Simulation summary

Compound & Space group & System & Theory & MLIP transition-state energy for NH₃ dissociation on MLIP-relaxed structures [eV] & E_ads(NH₃, molecular) (MLIP energies and geometries) [eV] & Dissociative adsorption energy of NH₃ with fragments on neighboring sites, relaxed and evaluated with a machine-learned potential [eV] \\
\hline
orthorhombic ZnBa₂Sb₂ & Ibam, No. 72 & (100) face & PET-MAD & 0.87 & -0.61 & 0.32 \\
orthorhombic Al₂NiSc & Cmcm, No. 63 & (010) face & PET-MAD & -0.37 & -1.15 & -1.82 \\